Rb5RaK4Cu2Sb4 in Cm, middle pair
functional: GGA-PBEsol
shortest Ra–Ra distance: 5.975 Å